GGA-PBEsol predicts that LiFePb2O6 (space group R3) has an enthalpy of formation of -1.25 eV atom⁻¹.

r2SCAN meta-GGA gives TiSi3C4 (space group #115) (remark: without LO-TO splitting) a highest-frequency Γ mode without LO–TO splitting of 872 cm-1.

GGA-PBEsol gives ordered CdS0.25Se0.75 (space group #47) a density of 6.898 g/cm3, a mean nearest-neighbour (NN) spacing of 2.759 Å, a unit-cell parameter a of 3.933 Å, a cell length b of 5.580 Å, a lattice constant c of 7.883 Å and a Cd-site bond length averaged over the 6 nearest neighbours of 2.786 Å.

GGA-PBEsol predicts that Sr3CaPt4Ga2 (space group #5) has an electronic density of states near the Fermi level (within about 0.4 eV) of 0.452 states/eV per atom, a G_VRH of 34.52 GPa, a Young's modulus E in the Hill approximation of 90.07 GPa, a highest Γ-point phonon frequency of the simulation cell of 215.6 cm-1, an energy of mixing ΔE_mix (reference states: Ca2Pt2Ga and Sr2Pt2Ga, both in space group Immm) of 6.713 meV atom⁻¹ and a ν (Hill average) of 0.305.

SevenNet-0 (machine-learned potential) gives Ba2La2Ag2SeS5 (space group #8) a bulk modulus B of 46 GPa.

MGGAC gives Ce2N2S (space group #164) (remark: doubtful) a m_h* (harmonic average over directions) of 1.211 m_e.

GGA-PBEsol predicts that BaIrGe (space group P4/nmm) has an electronic density of states near the Fermi level (within about 0.2 eV) of 0.753 states/eV per atom, a G_VRH of 20.20 GPa, a Young's modulus E in the Hill approximation of 48.06 GPa, an elastic stiffness constant C11 of 114.0 GPa, an elastic stiffness constant C12 of 34.13 GPa and an elastic stiffness constant C13 of 11.98 GPa.

DFT-LDA predicts that MoGaSb (space group #107) has an enthalpy of formation of -0.08 eV atom⁻¹.

BLYP gives Ba2GaTaO6 (space group #225) (remark: doubtful: it includes the strain energy of another functional's geometry) an enthalpy of formation of -2.83 eV atom⁻¹.

r2SCAN0+SOC gives SnGeS2 (space group Pm) a calculated E_g^dir of 1.794 eV.

GGA-PBEsol predicts that BaCd2O3 (space group #164) has a bulk modulus B of 113 GPa.

GGA-PBEsol gives MgZn2AsClI2 (space group #6) a minimum optical phonon frequency ω_min at the Γ point (imaginary modes negative) of 29.61 cm-1, an average electronic part of the relative permittivity of 5.386 and a polarization-averaged long-wavelength refractive index of 2.321.